SrYNO (space group P4/mmm), on the lattice of CaYNO; GGA-PBEsol; DOS near E$_{F}$ (about ±0.2 eV): 0.011 states/eV per atom
tetragonal La$_{4}$Pd$_{2}$Zn$_{2}$BC (space group #139), uniaxially strained by +2.4% along [100]; HSE; DOS near E$_{F}$ (about ±0.2 eV): 0.472 states/eV per atom; strain energy E$_{s}$: 2.038 meV/atom; uniaxial stress (+ tensile, − compressive): 1.196 GPa
tetragonal Ba$_{3}$In$_{2}$Zn (space group #123), at the lattice parameters of Ba$_{3}$Mg$_{2}$Zn; DFT-LDA; DOS near E$_{F}$ (about ±0.2 eV): 0.886 states/eV per atom
cubic PdGaAl (space group #216); vdW-DF3-opt2; DOS near E$_{F}$ (about ±0.2 eV): 0.378 states/eV per atom; Fermi velocity averaged over the Fermi surface: 10.84 10⁵ m/s
tetragonal MgPd$_{4}$Zn$_{2}$Ga (space group #123); BLYP; DOS near E$_{F}$ (about ±0.2 eV): 0.358 states/eV per atom
tetragonal WMoN (space group #129); WC; DOS near E$_{F}$ (about ±0.2 eV): 0.410 states/eV per atom
tetragonal NbCu (space group #123); HSE; DOS near E$_{F}$ (about ±0.2 eV): 0.744 states/eV per atom; Fermi velocity averaged over the Fermi surface: 5.446 10⁵ m/s
monoclinic Ta$_{3}$NbAsN$_{3}$ (space group #8); DFT-LDA; DOS near E$_{F}$ (about ±0.2 eV): 0.075 states/eV per atom
tetragonal BaPtAl$_{6}$ (space group #123); rSCAN; DOS near E$_{F}$ (about ±0.2 eV): 0.276 states/eV per atom
hexagonal Sc$_{3}$In (space group #194), at the lattice parameters of Ti$_{3}$In; GGA-PBEsol; DOS near E$_{F}$ (about ±0.2 eV): 1.609 states/eV per atom
WMo (space group R3); HSE; DOS near E$_{F}$ (about ±0.2 eV): 0.331 states/eV per atom
Ti4InC2P (space group P-6m2); r²SCAN; DOS near E$_{F}$ (about ±0.2 eV): 0.474 states/eV per atom
tetragonal HfIr$_{2}$Si$_{2}$ (space group #139); DFT-LDA; DOS near E$_{F}$ (about ±0.2 eV): 0.314 states/eV per atom
IrCu2Al3 (space group Cmmm); vdW-DF3-opt2; DOS near E$_{F}$ (about ±0.2 eV): 0.248 states/eV per atom
SrAlLaIn (space group P4mm); r²SCAN; DOS near E$_{F}$ (about ±0.2 eV): 0.567 states/eV per atom; isotropically averaged Drude plasma energy: 3.895 eV; intraband plasma energy for polarisation parallel to the basal plane: 3.693 eV; intraband plasma energy for polarisation parallel to the c axis: 4.269 eV; directionally averaged resistivity–mean free path product: 19.74 10⁻¹⁶ Ω m²; (ρλ)_ab: 22.61 10⁻¹⁶ Ω m²
cubic HfRu$_{3}$N$_{4}$ (space group #221); r²SCAN; DOS near E$_{F}$ (about ±0.2 eV): 0.615 states/eV per atom; spin polarization near the Fermi level: -62.24 %; maximum local spin moment: 0.791 μ_B